Calculated properties

compound, space group, system, method, remark, "effective phonon energy ħΩ in charge state +4, along the +4/+3 configuration coordinate [meV]", "reorganization energy in charge state +3, from the optimized geometry of charge state +4 [eV]", "SHR in charge state +3, from the geometry of charge state +4", "effective phonon energy ħΩ in charge state +3, along the +4/+3 configuration coordinate [meV]", full width at half maximum of the emission band at 0 K for electron capture at charge +4 [eV]
monoclinic HfO2, P21/c, "Br_O defect, O site type: 3 × Hf at mean 2.08 Å, spin polarization 1 μB at q = +4 and 0 μB at q = +3", DD-r²SCAN, it has rearranged away from the named sites; one charge is never the lowest (negative U); such values missed their lab check, 23, 1.30, 44, 25, 0.52